Compound	Symmetry	System	Theory	Remark	Result
monoclinic HfO2	P21/c	Rh on Hf's site, net spin 3 μB at charge +2 and 2 μB at charge +1	r2SCAN	the same atoms are lower as another defect; the spin is unsure; one charge would lose its carrier to a band; from an extrapolated curve; such values missed their lab check	energy released on relaxing charge state +2 from the equilibrium geometry of charge state +1 to its own 0.45 eV; Huang–Rhys factor in charge state +2, starting from the geometry of charge state +1 10
non-crystalline SiO2 with 4.1 surface OH groups per square nanometer	-	reaction [C2H3O2]* + Hf(NMe2)4 → NMe2* + [C2H3O2]Hf(NMe2)3 (Hf(NMe2)4 = tetrakis(dimethylamido)hafnium) at a full inhibitor layer of acetic acid (bound by AcOH + OH* → C2H3O2* + H2O; 3.4 per nm²), at a gas pressure of 10 Pa, in a 1.45 nm² simulation cell	transition-state theory on rev-vdW-DF2//r²SCAN+rVV10	not checked against measurements; from a constrained structure, not a true saddle; one patch of a glass that a learned potential made; the slab has a lower form; with estimated vibrations	Arrhenius activation energy referenced to the adsorbed state at 250 °C 0.23 eV; log10 of the first-order rate constant for reaction of the adsorbed species, in s⁻¹, at 250 °C 10.9; common logarithm of the rate coefficient for the reverse process (per second) at 250 °C 3.8; base-10 logarithm of the reactive sticking coefficient, 250 °C -4.6